Simulation summary

Formula	Case	Theory	Remark	Zr 3d5/2 core ionization energy (relative to the vacuum level of the surface with no adsorbate, calibrated using one experimental peak) [eV]
pristine (-111) facet of m-ZrO2	surface Zr atom (bonded to 6 O, and to C of the adsorbate; 1.1 Å below the adsorbate-free surface's top heavy atom) beside intact adsorbed CO, surface concentration Γ = 0.75 nm⁻²	PBEsol ΔSCF on r2SCAN+rVV10 geometries	its lab check passed, but had no case like this; its calibration, in a metal, may not carry over; less sure for a transition metal in a compound	186.59